Computed values

Q: What does r2SCAN+rVV10 give for Ru(101̄0) + 8.7 I/nm² (adsorbed on the bare surface) (simulation cell with a 0.92 nm² cross-section parallel to the surface) (remark: from a provisional projection; its electronic state is in doubt; r2SCAN+rVV10's magnetism here may be an artefact)?
A: The bond-averaged I-Ru ICOHP for added I atoms with Ru coordination number 4 is -1.69 eV and the mean I-Ru bond order (ICOBI) for added I bonded to 4 Ru is 0.29.